DFT results

[MACE-MPA-0 (machine-learned potential)] Cu₂CdSnO₄ (C2/m, #12): VRH shear modulus G = 30.09 GPa, Young's modulus E in the Hill approximation = 81.53 GPa
[DFT-LDA] CuSe₂(001) surface (Pa3̄, #205), 9.0 Å thick: surface formation energy = 0.4 J/m^2
[DFT (PBEsol)] fluorite-type AuGa₂(111) surface, 7.0 Å thick: density of states within about 0.2 eV of the Fermi energy = 0.406 states/eV per atom
[r2SCAN meta-GGA] hexagonal GeSb₂Te₄: calculated band gap Eg = 0.2 eV